First-principles data

Within ωB97X-D3(BJ), the transition state of the gas-phase oxidative addition RhCp + H2O → RhHCp(OH) (triplet path) is found to have a r(O–H) for the bond being broken of 1.48 Å, a Mayer bond order of the breaking O–H bond of 0.34, a length of the forming Rh–O bond of 2.03 Å, a Mayer bond index for the forming Rh-O bond of 0.60, a length of the forming Rh–H bond of 1.58 Å and a Mayer bond index for the forming Rh-H bond of 0.63.